We ran r²SCAN on CoAl in Pm-3m (in compression along [111], other stresses relaxed) and found that its true stress in compression at 0.8% strain is 3.22 GPa, its true stress in compression at 2% strain is 8.50 GPa, its true stress in compression at 4% strain is 18.6 GPa, its true stress in compression at 6% strain is 30.5 GPa, its true stress in compression at 8% strain is 44.3 GPa and its true stress in compression at 10% strain is 60.5 GPa.
We ran r²SCAN on BAs in F-43m (in compression along [100], other stresses relaxed) and found that its true stress in compression at 24% strain is 35.0 GPa, its true stress in compression at 26% strain is 34.8 GPa, its true stress in compression at 28% strain is 34.7 GPa and its true stress in compression at 30% strain is 33.4 GPa.
We ran r²SCAN on CdTe (cadmium telluride) in F-43m (compressive loading in the [100] direction, uniaxial stress state) (remark: past the first instability in r2SCAN) and found that its true stress in compression at 30% strain is 3.38 GPa.
When intermetallic TaAl3 in I4/mmm (D0_22, uniaxial-stress compression along [110], lateral stresses relaxed to zero) is calculated with GGA-PBEsol (remark: past the first instability in r2SCAN), the true stress in compression at 14% strain is 81.7 GPa, the true stress in compression at 16% strain is 102.3 GPa, the true stress in compression at 18% strain is 126.5 GPa, the true stress in compression at 20% strain is 154.4 GPa, the true stress in compression at 22% strain is 186.8 GPa and the true stress in compression at 24% strain is 223.3 GPa.